DFT results

With DFT-PBE, we obtain for a neutral Sc vacancy (site 2 of 4) in Sc3InN4 (space group C2/m) (32-atom cell) (remark: doubtful: the moment doesn't fit the electron count, so bands are partly filled on this k-mesh) a net spin moment of the cell of 0.641 μB and a largest spin moment on one atom of 0.203 μB.
Calculations on the HgZn4Se4Te(100) surface (space group Imm2) (8.4 Å thick film) with DFT-PBE yield an electron affinity of 4.27 eV.
With PBE+D3, we obtain for the neutral S_i defect in Al4GeSiS10 (space group Pmn2_1) (relative to the pure elements, supercell of 32 atoms) (remark: doubtful: it includes the strain energy of another functional's geometry) a defect formation energy of 0.26 eV.
With rSCAN, we obtain for the (11-20) surface of Al3NPAs (space group P3m1) (7.3 Å film) an ionization energy of 5.56 eV.
Calculations on AgCuAs2S2 (space group Pmn2_1) with PET-OMAD-S (machine-learned potential) yield an energy of formation of -0.11 eV/atom.
Calculations on the neutral Br_C defect in YCBr (space group C2/m) (supercell of 24 atoms) with PBE+D3(BJ) yield a density of states within about 0.4 eV of the Fermi level of 0.224 states/eV per atom.
With SevenNet-l3i5 (machine-learned potential), we obtain for Si7Ge (space group R3) an energy of formation of 0.18 eV/atom.
Calculations on a neutral Hg vacancy in potarite (PdHg) (space group P4/mmm) (32-atom cell) with DFT-PBE yield a density of states within about 0.4 eV of the Fermi level of 0.288 states/eV per atom.
With HSE06+D3(BJ), we obtain for a 2D sheet of Bi2Sb2Se3STe2 (space group Pm) (number of layers: 1) a computed smallest direct gap of 1.814 eV.
With DFT-HSE06, we obtain for a 2D sheet of MgCdCl2Br2 (space group Cm) (number of layers: 1) a computed band gap of 4.92 eV.
With vdW-DF2, we obtain for the TaMoN(100) surface (space group P4/nmm) (7.7 Å thick film) a surface energy of 2.86 J/m2.
Calculations on the IrNiGaBi(100) surface (space group Pmn2_1) (5.9 Å thick film) with DFT-PBEsol yield a density of states within about 0.2 eV of the Fermi level of 0.675 states/eV per atom.